Calculated properties

Calculations on hexagonal LaB7C (P-6m2, hexagonal) with MACE-MPA-0 (machine-learned potential) yield an enthalpy of formation of 0.29 eV/atom.